{"compound": "Al2O3(0001) (α phase, clean surface)", "system": "surface Al atom (bonded to 3 O, and to Cl of the adsorbate; 0.2 Å above the adsorbate-free surface's top heavy atom) beside intact adsorbed SiCl4, 0.73 nm⁻² coverage", "method": "r2SCAN+rVV10", "remark": "at best metastable, as a reacted form is lower", "length of the Al–O bond [Å]": 1.70, "Al–Cl(ads) bond length [Å]": 2.48}